First-principles data

According to HSE06 on r2SCAN geometries, an In atom (bonded to 6 O; 3.33 Å from the defect) at an O vacancy holding one H (charge -1; as H on metal; the missing O was bonded to 2 Ga and 1 Zn; nearest metals Zn at 1.5 Å, Ga at 1.7 Å, Ga at 2.1 Å, In at 3.3 Å and In at 3.8 Å) in low-density non-crystalline InGaZnO$_{4}$ (mass density 5.24 g/cm³) (remark: such values missed their lab check, which had only other elements; a learned potential made the glass; metals trap two of the electrons, and in HSE06 such forms are almost never as stable as charge +1) has a ¹¹⁵In C_Q of -290 MHz.